{"formula": "Ga₄CuAu", "sg": "P4/mmm, #123", "xc": "rev-vdW-DF2", "remark": "doubtful: it includes the strain energy of another functional's geometry", "enthalpy of formation [eV per atom]": -0.14}
{"formula": "BaNaSF", "sg": "P4/nmm, #129", "xc": "r²SCAN+D4", "enthalpy of formation [eV per atom]": -2.68}
{"formula": "Ga₃In₂P₂As₃", "sg": "R3m, #160", "xc": "r²SCAN+D3(BJ)", "remark": "doubtful: it includes the strain energy of another functional's geometry", "enthalpy of formation [eV per atom]": -0.39}
{"formula": "CuLi₃", "sg": "Pmm2, #25", "xc": "r2SCAN meta-GGA", "enthalpy of formation [eV per atom]": 0.07}
{"formula": "HgCd4Se5", "sg": "I-4", "xc": "HSE06 hybrid DFT", "enthalpy of formation [eV per atom]": -0.68}
{"formula": "WTi₄", "sg": "I4/m, #87", "xc": "AM05", "remark": "doubtful: it includes the strain energy of another functional's geometry", "enthalpy of formation [eV per atom]": 0.04}
{"formula": "VSc₃O₄Cl₄", "sg": "Fmm2, #42", "xc": "HSE06+D3(BJ)", "remark": "doubtful: it includes the strain energy of another functional's geometry", "enthalpy of formation [eV per atom]": -3.00}
{"formula": "SnC₇Si₄", "sg": "P1, #1", "xc": "r2SCAN meta-GGA", "enthalpy of formation [eV per atom]": 0.58}
{"formula": "GaAl₃La₂Ca₂Si₄", "sg": "Cm, #8", "xc": "r2SCAN meta-GGA", "enthalpy of formation [eV per atom]": -0.58}
{"formula": "Ta3Ga2B2", "sg": "Immm", "xc": "r2SCAN meta-GGA", "enthalpy of formation [eV per atom]": -0.26}
{"formula": "P₂Te₅", "sg": "Fdd2, #43", "xc": "PET-OMat-S (machine-learned potential)", "enthalpy of formation [eV per atom]": 0.14}
{"formula": "Cd₄Hg₂SeTe₅", "sg": "P3m1, #156", "xc": "GAM", "enthalpy of formation [eV per atom]": -0.29}
{"formula": "Ag₂Lu", "sg": "I4/mmm, #139", "xc": "r2SCAN meta-GGA", "enthalpy of formation [eV per atom]": -0.32}
{"formula": "FeY₃Sb", "sg": "Pm3̄m, #221", "xc": "r2SCAN meta-GGA", "enthalpy of formation [eV per atom]": -0.18}
{"formula": "CaGaSi", "sg": "Imma", "xc": "SG4", "enthalpy of formation [eV per atom]": -0.43}
{"formula": "In₅AuY", "sg": "P4/mmm, #123", "xc": "DFT-LDA", "enthalpy of formation [eV per atom]": -0.34}